DFT results

According to optB88-vdW//rev-vdW-DF2, CCHCH(O)CC* → CCCHO* + CHC* on Ru(10-15) (remark: not checked against measurements) has a reaction energy (each species adsorbed separately) of -0.69 eV.

At the r2SCAN+rVV10//rev-vdW-DF2 level, the elementary step acac* + NH3* -> Hacac* + NH2* on the Rh(211) surface (Hacac: acetylacetone (enol), acac: acetylacetonate) (remark: not checked against measurements; the slab's lower magnetic state isn't used) shows a reaction energy (each species adsorbed separately) of -0.09 eV.

At the r2SCAN+rVV10//rev-vdW-DF2 level, the reaction Ir(acac)3* → Ir(CH3C(O)CHC(CH2)O)(acac)2* + H* on Al/Ir-terminated IrAl(110) (acac: acetylacetonate) (remark: this method puts whole depositions too far uphill) shows a reaction energy (each species adsorbed separately) of -2.14 eV.

According to r2SCAN+rVV10//rev-vdW-DF2, *SiHF → *SiH + *F over Ir(211) (remark: not checked against measurements) has a reaction energy (each species adsorbed separately) of -0.28 eV.

According to rev-vdW-DF2//r2SCAN+rVV10, the etch step *WO + *F → WOF(g) (the W is an adatom, and takes F from the terrace) on (110) surface of tungsten carrying 3.5 F per nm² on the terrace (periodic surface cell, 1.13 nm² in area) (remark: not checked against measurements; the open-shell product is less sure) has a reaction energy (to the separated products) of 5.50 eV and a desorption energy of the gaseous product of 6.29 eV.

According to rev-vdW-DF2 on r2SCAN+rVV10 geometries, the reaction Si-O + H2O → Si-OH + H-O of one molecule with one Si-O bond in amorphous Zn2SiO4 network (for cleavage of an individual 1.62 Å Si–O bond chosen for a low-lying transition state, target Si bearing 4 O, departing O shared by 1 Si and 2 Zn at 95° and 142° to that bond) (remark: the same calculation in r2SCAN+rVV10 missed its lab check on reaction energies; a learned potential made the glass; other bonds change too; the search is unsure in glasses with a metal; the attacked bond doesn't fully break; includes a lasting rearrangement of the glass) has a reaction energy (from the free gas and the empty glass, negative if favourable) of -0.20 eV.

At the r2SCAN+rVV10//rev-vdW-DF2 level, *MoI3 → *MoI2 + *I over Mo(321) (remark: this method puts whole depositions too far uphill; a bond is so stretched that an adsorbate may be little more than its pieces) shows a reaction energy (each species adsorbed separately) of -0.26 eV.

According to rev-vdW-DF2//r2SCAN+rVV10, the reaction [C2H3O2]* + MoO2Cl2 → Cl* + [C2H3O2]MoO2Cl at a full inhibitor layer of acetic acid (bound by AcOH + OH* → C2H3O2* + H2O; 3.4 per nm²) on non-crystalline SiO2 with 4.1 surface OH groups per square nanometer (1.45 nm² of surface per supercell) (remark: not checked against measurements; one patch of a glass that a learned potential made; the slab has a lower form) has a reaction energy (from the separated reactants to the separated products) of 0.26 eV.

At the rev-vdW-DF2 level, the elementary step NH3* → NH2* + H* at the Ni/Si-terminated (111) surface of NiSi (remark: not checked against measurements) shows a reaction energy (each species adsorbed separately) of -0.48 eV.

At the rev-vdW-DF2 level, the reaction CH3N* → CH2N* + H* on Si-terminated HfSi(210) (axes b < c < a) (remark: not checked against measurements) shows a reaction energy (each species adsorbed separately) of 0.57 eV.

At the rev-vdW-DF2 level, the dissociation of adsorbed SiFN(CH3)2 into adsorbed N(CH3)2 and SiF on the Si-terminated (112) surface of tetragonal WSi2 (remark: not checked against measurements; the surface itself rearranges) shows a reaction energy (each species adsorbed separately) of 0.04 eV.

At the r2SCAN+rVV10 level, the reaction O-H* + HfCp(OMe)3 → O-Hf(C5H5)(OMe)2* + MeOH (with further changes of bonds; HfCp(OMe)3 = (cyclopentadienyl)trimethoxohafnium) on TiN(111), with a full layer of O in the places of the next N, and H on one O in three (0.93 nm² cell) (remark: not checked against measurements) shows a reaction energy (from the separated reactants to the adsorbed products) of -1.67 eV.